With r2SCAN ΔSCF on r2SCAN+rVV10 geometries, we obtain for a surface Pt atom (bonded to 9 Pt, and to Cl of the adsorbate; level with the adsorbate-free surface's top heavy atom; one of 6 alike) beside the adsorbed product of the step SiH2Cl* → SiH2* + Cl* (earlier: SiH2Cl2 dissociates at its bond to Cl) on bare Pt(111) slab (coverage 0.94 per nm²) (remark: its lab check passed, but had no case like this; the program warned about the relaxation's electronic state; the product may have lower forms) a Pt 4f7/2 binding energy (referenced to the Fermi level, calibrated to one measured line) of 70.97 eV, a Pt 4f7/2 core-level shift with respect to the substrate line of -0.09 eV, a Pt 4f7/2 CLS in the initial-state approximation, relative to the substrate peak of -0.19 eV and a final-state relaxation term in BE(Pt 4f7/2) − BE(substrate Pt 4f7/2) of 0.10 eV.